Task: estimate the r²SCAN+D3(BJ)-ATM result for ordered Mg0.5Zn1.5GaPN4 (space group P1, no. 1).
Answer: E_form -0.7 eV per atom

Q: What does HSE03 give for the point defect Mn_Nb in Cr3Si-type Nb3Rh (1 in 24) (remark: doubtful)?
A: The total spin moment per cell is 3.966 μ_B.

When Ni2GeO4 (Fd-3m) is measured, the ordered moment is 2.2 μB (spinel, for Ni, neutron diffraction).
Task: estimate the DFT (PBEsol) result for spinel Ni2GeO4.
Answer: maximum spin magnetic moment on a single atom 1.562 μ_B

Q: What does HSEsol give for Te substituting for Se (site 1 of 2) in a sheet of Ge4SSe3 (8.33% Te)?
A: The VBM depth below vacuum is 4.6 eV.

Experimentally, ZnS (P63mc) has a band gap of 3.84 eV (6H).
Q: What does DFT-LDA give for 6H-ZnS (space group P6_3mc, no. 186)?
A: The calculated largest energy gap near the Fermi level is 1.792 eV and the calculated highest occupied to lowest unoccupied eigenvalue gap is 1.792 eV.

Task: estimate the HSEsol result for the CuSn2(100) surface (space group Pnma, no. 62) (10.7 Å film).
Answer: calculated E_gap 0.0 eV

Q: What does DFT (PBEsol) give for the point defect Pb_Mn in NaCl-type MnN (1 in 16) (remark: not the ground state)?
A: The substitutional energy is 5.9 eV.

Task: estimate the DFT (PBEsol) result for Pt3Cu2Al10 (space group C2/m, no. 12) (remark: doubtful).
Answer: DOS near E_F (about ±0.4 eV) 0.359 states/eV per atom

Q: What does B3LYP give for La2Ni2O5 (space group C2/c, no. 15)?
A: The calculated largest energy gap near the Fermi level is 2.990 eV, the calculated highest occupied to lowest unoccupied eigenvalue gap is 2.990 eV and the maximum spin magnetic moment on a single atom is 1.678 μ_B.

Q: What does HISS give for the point defect N_S (site 1 of 3) in ordered In3Se1.5S2.5 (space group R3m, no. 160) (1 in 10)?
A: The DOS near E_F (about ±0.4 eV) is 0.094 states/eV per atom.

Q: What does DFT-LDA give for the BaPdGeSi2(100) surface (space group I4mm, no. 107) (8.8 Å film) (remark: doubtful)?
A: The DOS near E_F (about ±0.2 eV) is 0.396 states/eV per atom.

Q: What does HSE06 hybrid DFT give for the trigonal K2SiH6(11-20) surface (5.3 Å film)?
A: The VBM depth below vacuum is 4.1 eV.

Q: What does DFT (PBEsol) give for ordered Sn0.5Si0.5O2 (space group Cc, no. 9) (remark: doubtful)?
A: The hole eff. mass (directional harmonic avg.) is 3.896 m_e.

Q: What does PET-OMat-S+D3(BJ) (machine-learned potential) give for Ba2Pd2Se3S (space group Pm)?
A: The speed of sound (shear waves, polycrystal) is 1.767 km/s and the elastic-constant Debye temperature T_D is 195.7 K.

Q: What does r²SCAN+SOC give for the PtSeTe(11-20) surface (space group P3m1, no. 156) (5.9 Å film) (remark: doubtful: it includes the strain energy of another functional's geometry)?
A: The surface energy σ is 0.8 J/m².

Task: estimate the HSE06 hybrid DFT result for the CuGeSiP3(010) surface (space group Cm, no. 8) (7.5 Å film).
Answer: E_vac − E_CBM 5.0 eV

Task: estimate the HISS result for a film, in (11-20) orientation, of Ga4BP4Sb (about 8 Å thick (on the ordered crystal's own axes)).
Answer: calculated E_gap 1.1 eV

Task: estimate the r²SCAN+SOC result for the BaZrIr(100) surface (space group P4/nmm, no. 129) (9.3 Å film).
Answer: surface energy σ 1.0 J/m²

Q: What does r2SCAN meta-GGA give for a neutral O vacancy (2-fold site) in MgAuSe2O6 (space group P-1) (30-atom cell)?
A: The mean radial displacement of the defect's first coordination shell (positive outward) is -0.341 Å and the maximum host-atom displacement is 0.599 Å.

Q: What does HSE06 hybrid DFT give for Ta substituting for Te in Na2SiTeO6 (space group R3) (1 in 4) (remark: doubtful: two programs disagree under PBEsol)?
A: The substitutional energy is -3.9 eV.

Task: estimate the DFT (PBEsol) result for Pd6MgIn (space group Cmmm, no. 65).
Answer: bulk modulus K 162 GPa

Q: What does HSEsol give for a film, in (100) orientation, of Ba2TaAs3 (about 13 Å thick (on the ordered crystal's own axes))?
A: The calculated E_gap is 0.0 eV.

Task: estimate the DFT (PBEsol) result for the neutral point defect Vac_Ga (site 2 of 2) in VFe4Ga3 (space group I4/mmm, no. 139) (32-atom cell, from the pure elements).
Answer: formation enthalpy 2.8 eV

Task: estimate the LC-ωPBE result for the point defect Pb_Sn (site 1 of 2) in ZrSnS3Se (space group P3m1, no. 156) (1 in 6).
Answer: calculated largest energy gap near the Fermi level 5.789 eV and calculated highest occupied to lowest unoccupied eigenvalue gap 5.789 eV